Simulation summary

interface between CuAu (101) and orthorhombic perovskite-type CaTiO3 (100) | r2SCAN+rVV10 with HSE06 band edges | electron injection barrier: 0.57 eV